tetragonal MnPt2Ga [P4/mmm] / SevenNet-0 (machine-learned potential) (remark: not the ground state) / B0 164 GPa
rhombohedral ordered ScP0.5As0.5 [R-3m] / r2SCAN meta-GGA / B0 97 GPa
hexagonal ordered Na0.5Li0.5Se [P-6m2] / DFT-LDA / B0 37 GPa
orthorhombic BaSnSeTe [Pmm2] / SevenNet-0 (machine-learned potential) / B0 25 GPa
orthorhombic Sn3Si2Ge [Imm2] / GFN1-xTB (tight binding) / B0 65 GPa
Mg2LiGaS4 [I-42m] / PET-MAD-S 1.6 (machine-learned potential) / B0 51 GPa
tetragonal CdSc2InN [P4/mmm] / DFT (PBEsol) / B0 100 GPa
Rb4K2OTe2 [I4/mmm] / DFT (PBEsol) / B0 13 GPa